{"formula": "fcc Cu Σ3(111)[1-10] symmetrical tilt grain boundary with Bi solute", "case": "one solute atom per 0.66 nm²", "xc": "DFT (PBEsol)", "remark": "the same calculation in r2SCAN missed its lab check", "segregation energy from a substitutional site in bulk Cu (negative if bound) (most stable site) [eV]": 0.02}